First-principles data

Task: estimate the MACE-MPA-0 (machine-learned potential) result for AlB2 (P6/mmm) (+1% uniaxial strain along [0001], other dimensions held).
Answer: lowest optical-branch frequency at the BZ center (negative for an imaginary mode) 241.5 1/cm